PBEsol ΔSCF on r2SCAN+rVV10 geometries gives a surface Hf atom (bonded to 6 O, and to C of the adsorbate; 0.9 Å below the adsorbate-free surface's top heavy atom) beside intact adsorbed ZnEt2 on clean monoclinic HfO<sub>2</sub>(-111) slab (surface coverage 0.76 nm⁻²) (remark: its lab check passed, but had no case like this; less sure for a transition metal in a compound) a core-level Hf 4f7/2 binding-energy shift (relative to the substrate's own line) of 0.01 eV.